## SiO₂/Si(001) (model 3), Si atom (bonded to 4 Si at 2.36 to 2.43 Å; 0.5 Å into the Si from the interface) in a stack
r2SCAN ΔSCF on HSE06 geometries results
remark: atoms' shifts narrowly missed their lab check; one small model of the interface; the frozen core made Si's shifts 12% too large in test molecules
Si 2p core-level shift with respect to the mean binding energy in the silicon interior: 0.09 eV